First-principles data

| compound | case | functional | remark | gallium-fluorine distance in the transition-state geometry, for the bond that forms [angstrom] | antimony-hydrogen distance in the transition-state geometry, for the bond that forms [angstrom] | F-H separation at the saddle point (bond broken in the reaction) [angstrom] | Sb-Ga separation at the saddle point (bond broken in the reaction) [angstrom] | minimum possible magnitude of the TS imaginary frequency [cm⁻¹] |
|---|---|---|---|---|---|---|---|---|
| adsorbate-free GaSb(110) | etch step *Ga + *SbH2 + HF(g) → *Ga-F + SbH3(g) (HF turning SbH2 into SbH3; once the site has reacted with 2 HF), periodic surface cell, 1.58 nm² in area | r2SCAN+rVV10 | the reference surface relaxed to a lower form | 1.88 | 1.84 | 1.37 | 2.73 | 430 |